## reaction Co(Me-amd)* + H* → Co* + HMe-amd* on Co/Si-terminated CoSi2(110), HMe-amd: N,N'-dimethylacetamidine, Me-amd: N,N'-dimethylacetamidinate
rev-vdW-DF2 results
stretched Co-N bond length in the TS geometry (bond breaking): 2.05 Å
r(N···H) of the newly forming bond in the transition structure: 1.38 Å
ν_imag of the transition state (magnitude, slab frozen): 1088 1/cm
total net Bader charge of the adsorbed species in the TS geometry: -0.39 e
ZPE(TS) − ZPE(reactant state): -0.07 eV